Relaxed structures from a DFT study of Cu substituting for Co at the coincidence interface of Si-terminated CoSi2(111) with N-terminated wurtzite AlN(000-1)

They can include metastable forms and reference structures, such as a clean host or a free molecule. Learned potentials proposed many of the starting structures, and made any amorphous part.

A periodic cell (Al52Co35CuN52Si72), relaxed in r2SCAN with the first 53 atoms held:
212
Lattice="11.2757 0 0 -5.6379 9.765 0 -1.1469 0.1713 22.6088" pbc="T T T"
Co 1.336 0.037 0.411
Co 5.09 0.062 0.425
Co 3.143 3.246 0.444
Co -0.554 3.274 0.433
Co -2.417 6.636 0.377
Co 5.113 6.554 0.401
Co 3.284 9.759 0.373
Co 6.971 3.286 0.582
Si -0.534 5.492 1.172
Si 3.195 5.456 1.185
Si 1.358 8.713 1.197
Si 5.07 2.213 1.343
Si 8.859 2.172 1.307
Si 6.989 5.485 1.274
Si 5.119 8.709 1.316
Si -2.42 8.757 1.317
Si 1.305 2.182 1.351
N 0.176 6.709 19.482
N 4.488 2.232 19.63
N 7.559 2.936 19.614
N -0.649 3.712 19.625
N 2.351 4.533 19.625
N 5.415 5.24 19.62
N -2.798 5.924 19.609
N 3.19 7.514 19.621
N -2.012 8.928 19.637
N 0.988 9.7 19.614
N 9.715 0.719 19.677
N 1.488 1.466 19.693
N -5.023 8.213 19.681
Al 6.229 1.706 20.177
Al 4.09 4 20.186
Al 7.144 4.7 20.184
Al -1.04 5.482 20.207
Al 1.856 6.281 20.202
Al -0.272 8.388 20.196
Al 3.259 0.918 20.273
Al -1.973 2.517 20.271
Al 1.117 3.248 20.291
Al 4.889 6.96 20.266
Al -3.301 7.631 20.295
Al 2.716 9.279 20.291
Al 0.179 0.21 20.4
Si 0.177 4.501 22.486
Si -5.459 7.832 22.547
Si 2.111 7.807 22.468
Si -1.71 7.852 22.473
Si -1.66 1.294 22.553
Si 2.057 1.276 22.568
Si 5.848 1.311 22.583
Si 3.943 4.515 22.59
Si -3.594 4.557 22.588
Co 0.189 6.721 22.59
Si 1.351 6.544 2.704
Si 5.096 6.531 2.742
Si -2.414 6.562 2.741
Si 3.242 9.767 2.747
Si 5.087 0.027 2.773
Si -0.527 3.246 2.773
Si 3.205 3.238 2.795
Si 6.968 3.257 2.841
Si -4.29 9.782 2.789
Co -0.497 5.459 3.428
Co 8.869 2.144 3.55
Co 3.192 5.438 3.453
Co 6.973 5.474 3.513
Co 1.339 8.694 3.466
Co 1.337 2.159 3.63
Co 5.082 2.157 3.627
Co -2.419 8.708 3.595
Co 5.114 8.684 3.565
Si -2.395 4.364 4.135
Si 1.342 4.336 4.313
Si 5.085 4.365 4.263
Si -0.528 7.61 4.298
Si 3.212 7.607 4.272
Si -0.54 1.066 4.388
Si 6.985 1.067 4.355
Si -4.295 7.625 4.364
Si 3.203 1.081 4.461
Si -0.492 5.406 5.712
Si 3.193 5.408 5.74
Si 6.969 5.456 5.748
Si 8.872 2.075 5.805
Si 1.35 8.684 5.782
Si 5.121 8.686 5.843
Si 1.334 2.104 5.916
Si 5.101 2.109 5.884
Si -2.41 8.683 5.872
Co -2.393 4.316 6.357
Co 5.099 4.38 6.577
Co -0.483 7.535 6.625
Co 3.199 7.579 6.552
Co 1.347 4.34 6.703
Co -0.591 1.006 6.76
Co 7.039 1.038 6.789
Co -4.28 7.615 6.771
Co 3.195 1.021 6.878
Si -0.582 3.223 7.147
Si 7.034 3.271 7.063
Si -2.392 6.426 7.078
Si 5.058 6.531 7.122
Si 1.354 6.496 7.249
Si 3.243 3.223 7.251
Si -0.514 9.709 7.311
Si 3.229 9.624 7.504
Si -4.35 9.802 7.637
Si -2.446 4.27 8.628
Si 5.267 3.732 8.74
Si 3.23 7.275 8.77
Si -1.006 7.536 8.84
Si 6.966 0.511 9.037
Si -0.602 1.227 9.023
Si 1.73 4.296 8.959
Si -4.72 7.773 8.998
Co 7.214 2.781 9.24
Co -0.377 3.625 9.322
Co 5.193 5.949 9.271
Co -2.942 6.4 9.266
Co 3.452 2.587 9.421
Co -1.103 9.693 9.466
Co 2.691 8.878 10.224
Si 5.523 1.829 10.344
Si 9.126 2.414 10.274
Si 7.002 4.845 10.254
Si -1.047 5.52 10.283
Cu 1.832 6.269 10.333
Co -4.917 9.699 10.293
Si 1.179 2.471 10.405
Si 3.762 4.549 10.409
Si -2.996 8.268 10.477
Si 0.454 8.473 10.494
Si 2.879 0.84 10.615
Si 4.781 7.812 10.553
N 6.056 1.795 12.134
N 9.221 2.468 12.088
N 7.065 4.807 12.095
N -1.104 5.508 12.111
N 1.073 3.118 12.161
N 4.004 4.156 12.182
N 4.94 7.168 12.244
N -3.171 7.836 12.246
N -0.142 8.501 12.226
N 0.203 0.245 12.306
N 1.89 6.244 12.342
N 2.746 9.294 12.262
N 3.172 1 12.39
Al 7.462 3.009 12.644
Al -0.687 3.697 12.637
Al 9.73 0.7 12.722
Al 5.344 5.377 12.728
Al -2.849 6.029 12.681
Al 4.401 2.353 12.816
Al 2.259 4.506 12.802
Al 0.198 6.741 12.815
Al 3.143 7.562 12.806
Al -4.96 8.33 12.831
Al 1.072 9.839 12.791
Al 1.433 1.439 12.939
Al -1.874 9.044 12.863
N 7.525 3.002 14.571
N -0.695 3.731 14.566
N 5.367 5.278 14.63
N -2.867 5.994 14.592
N 9.72 0.753 14.652
N 4.484 2.292 14.694
N 2.314 4.473 14.686
N 0.146 6.751 14.691
N 3.208 7.52 14.704
N -4.997 8.252 14.714
N -1.964 9.014 14.723
N 1.026 9.8 14.679
N 1.464 1.49 14.786
Al -2.005 2.493 15.205
Al 7.105 4.752 15.206
Al -1.145 5.468 15.206
Al 1.91 6.252 15.228
Al 2.777 9.283 15.247
Al 0.156 0.232 15.301
Al 3.21 1.002 15.305
Al 6.229 1.777 15.252
Al 1.016 3.242 15.288
Al 4.062 4.035 15.273
Al 4.947 7.025 15.267
Al -3.275 7.739 15.268
Al -0.242 8.516 15.274
N 6.236 1.745 17.147
N -1.991 2.483 17.118
N 7.118 4.73 17.113
N -1.132 5.455 17.089
N 1.92 6.247 17.112
N -0.263 8.497 17.14
N 2.771 9.268 17.147
N 0.167 0.223 17.194
N 3.208 0.975 17.189
N 1.041 3.237 17.172
N 4.077 4.007 17.161
N 4.948 7.001 17.161
N -3.291 7.719 17.158
Al 0.172 6.725 17.632
Al 4.497 2.243 17.74
Al 7.557 2.976 17.718
Al -0.69 3.725 17.734
Al 2.334 4.511 17.733
Al 5.392 5.254 17.728
Al -2.84 5.967 17.718
Al 3.202 7.511 17.721
Al -1.999 8.973 17.744
Al 1.031 9.739 17.724
Al 9.714 0.732 17.77
Al 1.467 1.476 17.784
Al -5.024 8.239 17.778

A periodic cell (Al52Co35CuN52Si72), relaxed in r2SCAN with the first 53 atoms held:
212
Lattice="11.2757 0 0 -5.6379 9.765 0 -1.1469 0.1713 22.6088" pbc="T T T"
Co 1.336 0.037 0.411
Co 5.09 0.062 0.425
Co 3.143 3.246 0.444
Co -0.554 3.274 0.433
Co -2.417 6.636 0.377
Co 5.113 6.554 0.401
Co 3.284 9.759 0.373
Co 6.971 3.286 0.582
Si -0.534 5.492 1.172
Si 3.195 5.456 1.185
Si 1.358 8.713 1.197
Si 5.07 2.213 1.343
Si 8.859 2.172 1.307
Si 6.989 5.485 1.274
Si 5.119 8.709 1.316
Si -2.42 8.757 1.317
Si 1.305 2.182 1.351
N 0.176 6.709 19.482
N 4.488 2.232 19.63
N 7.559 2.936 19.614
N -0.649 3.712 19.625
N 2.351 4.533 19.625
N 5.415 5.24 19.62
N -2.798 5.924 19.609
N 3.19 7.514 19.621
N -2.012 8.928 19.637
N 0.988 9.7 19.614
N 9.715 0.719 19.677
N 1.488 1.466 19.693
N -5.023 8.213 19.681
Al 6.229 1.706 20.177
Al 4.09 4 20.186
Al 7.144 4.7 20.184
Al -1.04 5.482 20.207
Al 1.856 6.281 20.202
Al -0.272 8.388 20.196
Al 3.259 0.918 20.273
Al -1.973 2.517 20.271
Al 1.117 3.248 20.291
Al 4.889 6.96 20.266
Al -3.301 7.631 20.295
Al 2.716 9.279 20.291
Al 0.179 0.21 20.4
Si 0.177 4.501 22.486
Si -5.459 7.832 22.547
Si 2.111 7.807 22.468
Si -1.71 7.852 22.473
Si -1.66 1.294 22.553
Si 2.057 1.276 22.568
Si 5.848 1.311 22.583
Si 3.943 4.515 22.59
Si -3.594 4.557 22.588
Co 0.189 6.721 22.59
Si 1.354 6.541 2.702
Si 5.09 6.532 2.746
Si -2.419 6.562 2.738
Si 3.239 9.765 2.745
Si 5.083 0.029 2.775
Si -0.529 3.244 2.77
Si 3.202 3.247 2.797
Si 6.966 3.26 2.841
Si -4.308 9.785 2.787
Co -0.497 5.453 3.418
Co 8.869 2.144 3.547
Co 3.19 5.444 3.471
Co 6.97 5.473 3.512
Co 1.345 8.69 3.462
Co 1.335 2.165 3.63
Co 5.077 2.163 3.622
Co -2.439 8.717 3.578
Co 5.096 8.682 3.579
Si -2.394 4.366 4.136
Si -0.54 7.611 4.242
Si 6.981 1.065 4.335
Si 1.339 4.341 4.327
Si 5.082 4.37 4.274
Si 3.201 7.602 4.323
Si -0.539 1.069 4.388
Si -4.307 7.625 4.358
Si 3.198 1.087 4.451
Si -0.49 5.419 5.706
Si 6.963 5.463 5.747
Si 8.872 2.088 5.794
Si 3.173 5.42 5.773
Si 1.326 8.663 5.777
Si 1.334 2.118 5.913
Si 5.096 2.121 5.873
Si -2.458 8.706 5.853
Si 5.093 8.683 5.861
Co -2.395 4.323 6.359
Co -0.549 7.571 6.509
Co 5.109 4.39 6.591
Co 7.021 1.042 6.74
Co 1.336 4.352 6.714
Co 3.146 7.566 6.655
Co -0.59 1.027 6.767
Co -4.311 7.617 6.764
Co 3.188 1.037 6.869
Si 7.056 3.265 7.054
Si -2.408 6.444 7.059
Si -0.58 3.239 7.15
Si 3.249 3.231 7.242
Si 5.026 6.539 7.15
Si -0.531 9.702 7.27
Si 3.216 9.662 7.348
Si 1.223 6.522 7.388
Si -4.35 9.806 7.629
Si -2.4 4.288 8.626
Si 5.34 3.68 8.707
Si -0.901 7.48 8.742
Si 3.152 7.019 8.915
Si 6.941 0.496 8.99
Si -0.545 1.305 9.017
Si 1.87 4.321 8.966
Si -4.691 7.777 8.978
Co 7.286 2.756 9.245
Co -0.248 3.783 9.297
Co 5.248 5.893 9.283
Co -2.915 6.4 9.267
Co 3.499 2.593 9.433
Co -1.092 9.685 9.436
Co 0.99 6.372 9.735
Si 5.565 1.819 10.345
Si 9.222 2.475 10.268
Si 7.043 4.82 10.26
Si -1.078 5.554 10.347
Cu 2.677 8.798 10.334
Co -4.912 9.694 10.272
Si 1.21 2.503 10.392
Si 3.933 4.478 10.437
Si 4.828 7.752 10.524
Si -2.973 8.255 10.477
Si 0.344 8.448 10.504
Si 2.891 0.832 10.6
N 6.079 1.786 12.135
N 9.257 2.473 12.086
N 7.085 4.799 12.101
N 1.088 3.117 12.152
N 4.04 4.149 12.199
N -1.127 5.49 12.16
N 4.949 7.165 12.231
N -0.151 8.507 12.246
N 0.211 0.246 12.294
N 1.903 6.24 12.283
N -3.169 7.834 12.25
N 2.753 9.285 12.301
N 3.186 0.995 12.38
Al 7.49 3.002 12.644
Al 9.744 0.7 12.726
Al -0.669 3.696 12.663
Al 5.372 5.38 12.741
Al -2.85 6.028 12.712
Al 4.419 2.337 12.821
Al 2.268 4.525 12.77
Al 0.228 6.723 12.782
Al 3.139 7.529 12.807
Al -4.958 8.335 12.828
Al 1.074 9.832 12.811
Al 1.445 1.438 12.93
Al -1.879 9.042 12.879
N 7.538 2.996 14.573
N -0.682 3.726 14.581
N 5.38 5.278 14.636
N -2.867 5.995 14.612
N 9.73 0.753 14.655
N 4.495 2.286 14.695
N 2.326 4.468 14.667
N 0.154 6.749 14.677
N 3.219 7.511 14.704
N -4.995 8.251 14.712
N -1.963 9.011 14.733
N 1.031 9.796 14.69
N 1.474 1.487 14.779
Al -1.994 2.49 15.213
Al 7.114 4.746 15.216
Al -1.134 5.471 15.203
Al 1.914 6.245 15.215
Al 2.786 9.277 15.242
Al 0.164 0.232 15.301
Al 3.216 1 15.31
Al 6.239 1.774 15.259
Al 1.032 3.24 15.285
Al 4.067 4.032 15.267
Al 4.953 7.023 15.273
Al -3.275 7.739 15.278
Al -0.237 8.506 15.273
N -1.986 2.481 17.122
N 7.121 4.726 17.119
N -1.127 5.455 17.088
N 1.924 6.243 17.106
N -0.259 8.494 17.14
N 2.776 9.264 17.145
N 0.173 0.223 17.193
N 3.212 0.975 17.192
N 6.24 1.743 17.15
N 1.049 3.235 17.171
N 4.081 4.006 17.158
N 4.952 7 17.164
N -3.29 7.719 17.163
Al 0.177 6.723 17.632
Al 4.501 2.242 17.74
Al 7.562 2.973 17.721
Al -0.684 3.725 17.732
Al 2.338 4.51 17.732
Al 5.395 5.252 17.729
Al -2.836 5.966 17.718
Al 3.204 7.508 17.719
Al -1.995 8.972 17.745
Al 1.036 9.736 17.723
Al 9.717 0.729 17.771
Al 1.471 1.476 17.785
Al -5.022 8.239 17.781

A periodic cell (Al52Co35CuN52Si72), relaxed in r2SCAN with the first 53 atoms held:
212
Lattice="11.2757 0 0 -5.6379 9.765 0 -1.1469 0.1713 22.6088" pbc="T T T"
Co 1.336 0.037 0.411
Co 5.09 0.062 0.425
Co 3.143 3.246 0.444
Co -0.554 3.274 0.433
Co -2.417 6.636 0.377
Co 5.113 6.554 0.401
Co 3.284 9.759 0.373
Co 6.971 3.286 0.582
Si -0.534 5.492 1.172
Si 3.195 5.456 1.185
Si 1.358 8.713 1.197
Si 5.07 2.213 1.343
Si 8.859 2.172 1.307
Si 6.989 5.485 1.274
Si 5.119 8.709 1.316
Si -2.42 8.757 1.317
Si 1.305 2.182 1.351
N 0.176 6.709 19.482
N 4.488 2.232 19.63
N 7.559 2.936 19.614
N -0.649 3.712 19.625
N 2.351 4.533 19.625
N 5.415 5.24 19.62
N -2.798 5.924 19.609
N 3.19 7.514 19.621
N -2.012 8.928 19.637
N 0.988 9.7 19.614
N 9.715 0.719 19.677
N 1.488 1.466 19.693
N -5.023 8.213 19.681
Al 6.229 1.706 20.177
Al 4.09 4 20.186
Al 7.144 4.7 20.184
Al -1.04 5.482 20.207
Al 1.856 6.281 20.202
Al -0.272 8.388 20.196
Al 3.259 0.918 20.273
Al -1.973 2.517 20.271
Al 1.117 3.248 20.291
Al 4.889 6.96 20.266
Al -3.301 7.631 20.295
Al 2.716 9.279 20.291
Al 0.179 0.21 20.4
Si 0.177 4.501 22.486
Si -5.459 7.832 22.547
Si 2.111 7.807 22.468
Si -1.71 7.852 22.473
Si -1.66 1.294 22.553
Si 2.057 1.276 22.568
Si 5.848 1.311 22.583
Si 3.943 4.515 22.59
Si -3.594 4.557 22.588
Co 0.189 6.721 22.59
Si 8.863 0.029 2.746
Si -2.423 6.579 2.745
Si 1.347 6.565 2.716
Si 1.339 0.036 2.788
Si 5.086 0.052 2.775
Si -0.535 3.273 2.773
Si 3.203 3.263 2.8
Si 6.97 3.278 2.845
Si 5.096 6.565 2.753
Co -0.512 5.484 3.435
Co 3.198 5.471 3.443
Co 6.968 5.489 3.52
Co 1.332 8.719 3.477
Co 1.325 2.176 3.629
Co 5.084 2.185 3.631
Co 8.87 2.17 3.566
Co -2.419 8.734 3.581
Co 5.086 8.735 3.581
Si -2.403 4.387 4.183
Si 1.34 4.378 4.289
Si 5.076 4.396 4.286
Si -0.537 7.642 4.302
Si 3.198 7.629 4.304
Si -4.31 7.656 4.323
Si -0.551 1.113 4.416
Si 3.204 1.112 4.447
Si 6.989 1.1 4.373
Si -0.507 5.493 5.727
Si 3.195 5.469 5.732
Si 8.874 2.176 5.822
Si 6.952 5.525 5.769
Si 1.341 8.722 5.793
Si 1.333 2.161 5.909
Si 5.098 2.176 5.886
Si -2.417 8.729 5.86
Si 5.048 8.776 5.869
Co -2.42 4.425 6.428
Co 1.358 4.402 6.605
Co 5.077 4.425 6.617
Co -0.511 7.622 6.636
Co 3.156 7.611 6.599
Co -4.335 7.713 6.654
Co 7.066 1.103 6.803
Co -0.596 1.136 6.914
Co 3.201 1.081 6.86
Si 7.013 3.342 7.088
Si -0.561 3.392 7.123
Si 5.052 6.589 7.134
Si -2.448 6.543 7.156
Si 3.2 3.287 7.26
Si -0.502 9.787 7.276
Si 1.315 6.498 7.429
Si -4.333 9.791 7.453
Si 3.205 9.615 7.564
Si -2.405 4.126 8.726
Si 5.217 3.725 8.779
Si 3.197 7.237 8.838
Si 1.433 4.271 8.88
Si -4.471 7.295 8.892
Si -0.631 7.285 8.895
Si 6.952 0.526 9.031
Si -0.748 0.767 9.156
Co 7.154 2.741 9.23
Co 5.071 5.879 9.243
Co -0.501 3.063 9.305
Co 3.405 2.55 9.403
Co -2.542 6.236 9.374
Co -0.955 9.535 9.448
Co 1.462 6.291 10.075
Co 2.971 9.098 10.135
Si 7.006 4.885 10.177
Si 5.458 1.787 10.335
Si 8.968 2.116 10.331
Si -0.709 5.21 10.281
Si 1.272 2.41 10.418
Si 3.571 4.567 10.353
Cu -4.82 9.489 10.375
Si 4.881 7.663 10.503
Si -2.839 8.119 10.46
Si 0.656 8.421 10.519
Si 3.014 0.751 10.591
N 7.065 4.782 12.043
N 6.045 1.761 12.121
N 9.186 2.374 12.118
N 3.972 4.126 12.133
N -1.028 5.357 12.103
N 1.103 3.047 12.156
N 1.91 6.203 12.207
N 4.963 7.125 12.221
N -3.122 7.767 12.241
N -0.079 8.467 12.216
N 2.768 9.254 12.241
N 0.224 0.18 12.377
N 3.212 0.924 12.378
Al 7.446 2.985 12.63
Al -2.793 5.942 12.624
Al -0.681 3.575 12.659
Al 5.339 5.321 12.683
Al 9.747 0.634 12.764
Al 4.392 2.327 12.8
Al 2.252 4.482 12.78
Al 0.233 6.672 12.752
Al 3.149 7.509 12.756
Al 1.094 9.82 12.803
Al 1.476 1.372 12.944
Al -4.928 8.258 12.857
Al -1.825 8.983 12.863
N 7.525 2.973 14.563
N -0.684 3.664 14.577
N 5.372 5.239 14.6
N -2.842 5.944 14.559
N 9.728 0.707 14.677
N 4.486 2.263 14.681
N 2.313 4.451 14.667
N 0.165 6.709 14.65
N 3.211 7.478 14.668
N -4.977 8.196 14.727
N -1.943 8.971 14.719
N 1.044 9.773 14.681
N 1.492 1.451 14.788
Al 6.233 1.753 15.248
Al -2.007 2.451 15.212
Al 7.114 4.724 15.189
Al -1.125 5.423 15.183
Al 1.915 6.221 15.223
Al 0.176 0.191 15.295
Al 3.231 0.962 15.306
Al 1.032 3.202 15.286
Al 4.064 4.008 15.258
Al 4.95 6.981 15.253
Al -3.249 7.687 15.26
Al -0.221 8.472 15.26
Al 2.786 9.239 15.251
N 6.239 1.727 17.143
N -1.99 2.462 17.122
N 7.122 4.714 17.103
N -1.122 5.434 17.075
N 1.925 6.228 17.106
N -0.252 8.473 17.13
N 2.776 9.241 17.147
N 0.178 0.201 17.191
N 3.219 0.953 17.189
N 1.051 3.215 17.171
N 4.081 3.99 17.151
N 4.949 6.979 17.151
N -3.28 7.694 17.153
Al 0.177 6.705 17.632
Al 4.502 2.227 17.738
Al 7.559 2.961 17.716
Al -0.684 3.706 17.73
Al 2.339 4.493 17.731
Al 5.396 5.237 17.724
Al -2.831 5.946 17.714
Al 3.207 7.49 17.723
Al -1.989 8.951 17.741
Al 1.036 9.721 17.721
Al 9.721 0.711 17.768
Al 1.476 1.455 17.783
Al -5.017 8.217 17.772

A periodic cell (Al52Co35CuN52Si72), relaxed in r2SCAN with the first 53 atoms held:
212
Lattice="11.2757 0 0 -5.6379 9.765 0 -1.1469 0.1713 22.6088" pbc="T T T"
Co 1.336 0.037 0.411
Co 5.09 0.062 0.425
Co 3.143 3.246 0.444
Co -0.554 3.274 0.433
Co -2.417 6.636 0.377
Co 5.113 6.554 0.401
Co 3.284 9.759 0.373
Co 6.971 3.286 0.582
Si -0.534 5.492 1.172
Si 3.195 5.456 1.185
Si 1.358 8.713 1.197
Si 5.07 2.213 1.343
Si 8.859 2.172 1.307
Si 6.989 5.485 1.274
Si 5.119 8.709 1.316
Si -2.42 8.757 1.317
Si 1.305 2.182 1.351
N 0.176 6.709 19.482
N 4.488 2.232 19.63
N 7.559 2.936 19.614
N -0.649 3.712 19.625
N 2.351 4.533 19.625
N 5.415 5.24 19.62
N -2.798 5.924 19.609
N 3.19 7.514 19.621
N -2.012 8.928 19.637
N 0.988 9.7 19.614
N 9.715 0.719 19.677
N 1.488 1.466 19.693
N -5.023 8.213 19.681
Al 6.229 1.706 20.177
Al 4.09 4 20.186
Al 7.144 4.7 20.184
Al -1.04 5.482 20.207
Al 1.856 6.281 20.202
Al -0.272 8.388 20.196
Al 3.259 0.918 20.273
Al -1.973 2.517 20.271
Al 1.117 3.248 20.291
Al 4.889 6.96 20.266
Al -3.301 7.631 20.295
Al 2.716 9.279 20.291
Al 0.179 0.21 20.4
Si 0.177 4.501 22.486
Si -5.459 7.832 22.547
Si 2.111 7.807 22.468
Si -1.71 7.852 22.473
Si -1.66 1.294 22.553
Si 2.057 1.276 22.568
Si 5.848 1.311 22.583
Si 3.943 4.515 22.59
Si -3.594 4.557 22.588
Co 0.189 6.721 22.59
Si 8.87 0.023 2.746
Si -2.418 6.571 2.744
Si 1.351 6.559 2.716
Si 1.344 0.028 2.79
Si 5.092 0.044 2.774
Si -0.531 3.256 2.778
Si 3.204 3.256 2.803
Si 6.97 3.27 2.847
Si 5.1 6.563 2.753
Co -0.507 5.469 3.423
Co 3.202 5.47 3.441
Co 6.97 5.483 3.518
Co 1.341 8.715 3.476
Co 1.332 2.16 3.636
Co 5.082 2.175 3.637
Co 8.871 2.159 3.577
Co -2.41 8.723 3.584
Co 5.093 8.732 3.59
Si -2.399 4.384 4.171
Si 1.346 4.365 4.285
Si 5.077 4.393 4.281
Si -0.524 7.622 4.295
Si 3.21 7.625 4.313
Si -4.304 7.65 4.325
Si -0.542 1.105 4.441
Si 6.99 1.093 4.375
Si 3.203 1.093 4.463
Si -0.493 5.466 5.716
Si 3.195 5.464 5.733
Si 8.873 2.152 5.841
Si 6.953 5.524 5.768
Si 1.367 8.705 5.787
Si 1.342 2.108 5.937
Si 5.093 2.17 5.894
Si -2.399 8.699 5.865
Si 5.07 8.777 5.894
Co -2.422 4.412 6.409
Co 1.376 4.364 6.587
Co 5.07 4.421 6.603
Co -0.466 7.574 6.62
Co 3.166 7.607 6.615
Co -4.314 7.71 6.656
Co 7.054 1.089 6.84
Co 3.208 1.027 6.901
Co -0.584 1.122 6.937
Si 7.005 3.345 7.083
Si -0.557 3.382 7.113
Si 5.065 6.587 7.141
Si -2.431 6.527 7.16
Si -0.488 9.735 7.198
Si 3.204 3.248 7.27
Si 1.353 6.449 7.438
Si 3.218 9.614 7.574
Si -4.344 9.762 7.738
Si -2.42 4.197 8.713
Si 5.187 3.781 8.781
Si 1.436 4.209 8.871
Si -0.604 7.277 8.88
Si 3.21 7.266 8.873
Si -4.504 7.418 8.902
Si 7.03 0.621 9.089
Si -0.756 0.788 9.192
Co 7.144 2.828 9.238
Co -0.546 3.089 9.292
Co 5.072 5.937 9.261
Co 3.381 2.573 9.43
Co -2.555 6.315 9.389
Cu -1.022 9.623 9.428
Co 1.542 6.186 10.093
Co 3 9.168 10.139
Si 6.999 4.943 10.192
Si 5.477 1.9 10.348
Si 8.946 2.159 10.334
Si -0.729 5.217 10.279
Co -4.817 9.534 10.298
Si 1.182 2.356 10.42
Si 3.536 4.613 10.356
Si 4.94 7.778 10.511
Si -2.967 8.139 10.531
Si 0.75 8.376 10.46
Si 2.903 0.757 10.612
N 6.035 1.787 12.123
N 9.167 2.394 12.124
N 3.961 4.143 12.135
N 7.058 4.804 12.056
N -1.041 5.374 12.102
N -0.081 8.488 12.13
N 1.072 3.05 12.154
N 1.899 6.214 12.205
N 4.952 7.145 12.215
N 2.767 9.264 12.233
N 0.222 0.194 12.317
N -3.136 7.771 12.292
N 3.198 0.944 12.383
Al 7.436 3.009 12.643
Al -2.801 5.95 12.646
Al 9.745 0.65 12.745
Al -0.697 3.591 12.663
Al 5.325 5.344 12.681
Al 0.219 6.694 12.733
Al 3.149 7.516 12.748
Al 4.374 2.346 12.799
Al 2.232 4.484 12.769
Al -4.942 8.28 12.84
Al -1.825 9.002 12.848
Al 1.086 9.832 12.772
Al 1.458 1.383 12.941
N 7.516 2.984 14.57
N -0.693 3.678 14.58
N 5.364 5.252 14.6
N -2.848 5.95 14.573
N 0.156 6.728 14.633
N 9.729 0.717 14.663
N 4.478 2.275 14.68
N 2.301 4.459 14.66
N 3.204 7.487 14.661
N -4.988 8.217 14.719
N -1.94 8.984 14.709
N 1.035 9.78 14.657
N 1.479 1.456 14.785
Al 6.224 1.759 15.242
Al -2.013 2.46 15.21
Al 7.104 4.735 15.194
Al -1.129 5.437 15.184
Al 1.907 6.231 15.213
Al 4.944 6.995 15.248
Al -3.256 7.702 15.249
Al 2.78 9.249 15.236
Al 0.168 0.2 15.304
Al 3.224 0.972 15.299
Al 1.023 3.21 15.284
Al 4.056 4.02 15.254
Al -0.225 8.485 15.258
N 6.235 1.729 17.139
N -1.994 2.467 17.121
N 4.076 3.996 17.149
N 7.117 4.719 17.107
N -1.122 5.442 17.075
N 1.921 6.234 17.1
N 4.945 6.987 17.148
N -3.283 7.703 17.146
N -0.254 8.479 17.127
N 2.772 9.248 17.138
N 0.173 0.207 17.195
N 3.215 0.958 17.185
N 1.047 3.22 17.169
Al 0.175 6.711 17.632
Al 4.498 2.232 17.736
Al 7.555 2.965 17.715
Al -0.687 3.711 17.729
Al 2.335 4.499 17.729
Al 5.392 5.242 17.724
Al -2.834 5.953 17.711
Al 3.204 7.497 17.719
Al -1.993 8.956 17.739
Al 1.034 9.726 17.721
Al 9.716 0.716 17.768
Al 1.473 1.461 17.783
Al -5.02 8.222 17.771
